Simulation summary

With GGA-PBEsol, we obtain for Nb4Ag3 [P6/mmm] a volume of 17.3 Å³/atom.

Calculations on hexagonal CoSiN2 [P63/mmc, #194] with HSE yield a volume of 9.6 Å³/atom.

With HSE06+D3(BJ), we obtain for rhombohedral CaTl2O2 [R-3m, #166] a volume of 18.3 Å³/atom.

With HSE03, we obtain for orthorhombic In2Ga2NP2As [Pmm2, #25] a volume of 20.8 Å³/atom.

Calculations on tetragonal HfZr2 [I4/mmm, #139] with GGA-PBEsol yield a volume of 22.0 Å³/atom.

Calculations on monoclinic Bi3SbSe4Te2 [Cm, #8] with HSE06+D3(BJ) yield a volume of 28.4 Å³/atom.

With GGA-PBEsol, we obtain for cubic Sc2PdAg [Fm-3m, #225] a volume of 18.3 Å³/atom.

Calculations on orthorhombic MgCdZnSe3 [Imm2, #44] with AM05 yield a volume of 25.8 Å³/atom.

With DFT-LDA, we obtain for cubic Ti3NbN4 [Pm-3m, #221] a volume of 9.4 Å³/atom.

With r2SCAN+D4, we obtain for tetragonal CdSiN2 [I-42d, #122] (external pressure of 6 GPa) a volume of 11.4 Å³/atom.

Calculations on Te2Se [P63mc] (at 1.5 GPa) with CHGNet 0.3.0+D3(BJ) (machine-learned potential) yield a volume of 26.3 Å³/atom.

With HSE, we obtain for orthorhombic In2Al2NP3 [Pmm2, #25] (-3% [010] uniaxial strain) a volume of 19.6 Å³/atom.

With HSE, we obtain for tetragonal SrAgIn2Ge [I4mm, #107] a volume of 25.1 Å³/atom.

With GAM, we obtain for Ba4Pd4TeSe3 [Imm2] a volume of 28.9 Å³/atom.

With PET-OMat-S (machine-learned potential), we obtain for orthorhombic MgTiZnGa [Pmmm, #47] a volume of 16.4 Å³/atom.

Calculations on monoclinic CsBrCl [C2/m, #12] with r²SCAN yield a volume of 41.9 Å³/atom.

Calculations on tetragonal K2Ca2BiAs [P4mm, #99] with GGA-PBEsol yield a volume of 36.0 Å³/atom.

Calculations on Hf2PtSe3Te3 [Cm] (-3% uniaxial strain along [010]) with rVV10 yield a volume of 27.2 Å³/atom.

With DFT-LDA, we obtain for trigonal CdTiSO6 [P312, #149] a volume of 10.4 Å³/atom.

Calculations on tetragonal TaAuAg [P4/nmm, #129] with DFT-LDA yield a volume of 16.6 Å³/atom.

With vdW-DF3-opt1, we obtain for rhombohedral BaAsO3 [R3m, #160] a volume of 17.5 Å³/atom.

With r²SCAN, we obtain for rhombohedral Ga2NP [R3m, #160] (biaxially strained by -3% in the (0001) plane) a volume of 14.9 Å³/atom.

Calculations on Hf4C2SbP [P-6m2] with DFT-LDA yield a volume of 15.5 Å³/atom.

With r²SCAN, we obtain for tetragonal Ru3ZnGa2 [P4/mmm, #123] a volume of 13.5 Å³/atom.